First-principles data

When ZnAu2SiSe4 [Pmn21, No. 31] (uniaxial strain ∥ [001]: -3%, transverse dimensions constant) is calculated with r2SCAN meta-GGA (remark: doubtful), the direction-averaged hole mass mh (harmonic mean) is 0.629 m₀. When zinc telluride [P6422, No. 181] ((11-20) plane strained biaxially by -1.2%) is calculated with WC, the direction-averaged hole mass mh (harmonic mean) is 0.124 m₀, the E_strain is 2.332 meV/atom and the mean biaxial stress (tension positive) is -1.207 GPa. When unstrained ZnTe (zinc blende, F-43m) is measured, the hole mass is 0.6 m_e (single value). We ran r²SCAN+rVV10 on SrPbSCl2 [P2/m] (on the lattice of SrCaSCl2) (remark: doubtful) and found that its direction-averaged hole mass mh (harmonic mean) is 1.638 m₀. We ran HSE06 hybrid DFT on lanthanum yttrium oxide [R-3, No. 148] ((11-20) plane strained biaxially by +0.75%) (remark: doubtful) and found that its direction-averaged hole mass mh (harmonic mean) is 1.425 m₀. When Pb5S2SeTe2 [I4mm] (+1.6% biaxial strain in the (110) plane) is calculated with DFT (PBEsol) (remark: doubtful), the direction-averaged hole mass mh (harmonic mean) is 0.294 m₀. We ran r2SCAN meta-GGA on magnesium germanium arsenide [I-42d, No. 122] and found that its direction-averaged hole mass mh (harmonic mean) is 0.196 m₀. When Be4CdSe5 [P3m1] is calculated with GLLB-SC, the direction-averaged hole mass mh (harmonic mean) is 0.604 m₀. We ran GLLB-SC on Al4SiC4 [P63mc] (at 4.5 GPa) and found that its direction-averaged hole mass mh (harmonic mean) is 0.850 m₀. When C18H8N4O2 [C2/m, No. 12] (at 1 GPa) is calculated with rVV10, the direction-averaged hole mass mh (harmonic mean) is 1.758 m₀. We ran v2-sregTM on C5H12Se4 [I-4, No. 82] (remark: doubtful) and found that its direction-averaged hole mass mh (harmonic mean) is 4.215 m₀. We ran r2SCAN meta-GGA on Rb2CsPO4 [I-42m, No. 121] (remark: doubtful: two programs disagree under PBEsol) and found that its direction-averaged hole mass mh (harmonic mean) is 4.474 m₀. We ran r2SCAN meta-GGA on GaPd2Ti2Sb [Ama2, No. 40] (at 2.5 GPa) and found that its direction-averaged hole mass mh (harmonic mean) is 0.930 m₀. When Zr2HfS5Te [P1, No. 1] ((001) plane strained biaxially by +2%) is calculated with r²SCAN+D3(BJ), the direction-averaged hole mass mh (harmonic mean) is 0.800 m₀, the E_strain is 8.700 meV/atom and the mean biaxial stress (tension positive) is 2.791 GPa. We ran mBJ on WMg3N4 [C2/m, No. 12] and found that its direction-averaged hole mass mh (harmonic mean) is 0.938 m₀. When C6H2F4O2 [P21/c, No. 14] ((010) plane strained biaxially by +2%) is calculated with HSE06+D3(BJ) (remark: doubtful), the direction-averaged hole mass mh (harmonic mean) is 3.139 m₀. We ran DFT (PBEsol) on RbCO [I4/mmm, No. 139] (remark: doubtful) and found that its direction-averaged hole mass mh (harmonic mean) is 2.573 m₀.